At the MACE-MPA-0 (machine-learned potential) level, a neutral Fe vacancy in epsilon carbide (Fe3C) (24-atom host supercell, C-rich regime) shows a formation energy of 2.02 eV.